Compound; Symmetry; System; Theory; Remark; Result
(010) AsIn4Sb3 surface; #12; 6.2 Å thick layer; PET-OMat-S (machine-learned potential); -; specific surface energy 0.36 J/m2
InIr2Sc4; #166; platinum substitutional on iridium, sublattice concentration 1/8; BEEF-vdW; doubtful: it includes the strain energy of another functional's geometry; substitutional energy -0.41 eV
(110) NiO4Ta surface; #109; 9.3 Å thick layer; GGA-PBEsol; -; specific surface energy 0.98 J/m2
(101) AgMgZr surface; #129; 12.6 Å thick layer; HSE; -; work function 3.35 eV
(10-11) Ga4Mn3 surface; #166; 7.1 Å thick layer; PET-OMat-S (machine-learned potential); -; specific surface energy 1.28 J/m2
Ca3RuO6; R-3; S substituting for O (site 2 of 2), 1 in 24; r²SCAN; -; "net spin magnetic moment per cell 8 μ_B; largest on-site spin moment 1.446 μ_B"
FrZnAs; P63/mmc; In substituting for Zn, 1 in 8; BLYP; doubtful; "net spin magnetic moment per cell 0.112 μ_B; largest on-site spin moment 0.014 μ_B"
PtTeSe4; C2/m; sheet, 1 layer; LDA; -; VBM depth below vacuum 5.47 eV